DFT results

1. Sc3GeN (Cmcm): DFT-PBEsol density of states within about 0.4 eV of the Fermi energy 0.707 states/eV per atom
2. HfRuSi (hafnium ruthenium silicide) (Pnma): DFT-r2SCAN density of states within about 0.4 eV of the Fermi energy 0.362 states/eV per atom
3. Cu5AsSe6 (C2/m): DFT-HSE06 density of states within about 0.4 eV of the Fermi energy 0.397 states/eV per atom
4. Ta2Hf2C3N (Pmmm): MS1 density of states within about 0.4 eV of the Fermi energy 0.218 states/eV per atom
5. intermetallic TiRh5Zn2 (I4/mmm), v_{Rh}⁰ (next to 8 Rh and 4 Ti), 32-atom simulation cell: DFT-r2SCAN density of states within about 0.4 eV of the Fermi energy 0.714 states/eV per atom
6. L12 Ir3V, Pt_{V}, substituted fraction x = 1/8: DFT-PBEsol density of states within about 0.4 eV of the Fermi energy 0.731 states/eV per atom
7. Mg3Sc4Se8 (magnesium scandium selenide) (C2/m), Co_{Mg} (site 1 of 2), substituted fraction x = 1/6: DFT-HSE06 density of states within about 0.4 eV of the Fermi energy 0.138 states/eV per atom
8. La3Te2S (P-3m1), La_{i}⁰, 24-atom simulation cell: DFT (LDA) density of states within about 0.4 eV of the Fermi energy 0.661 states/eV per atom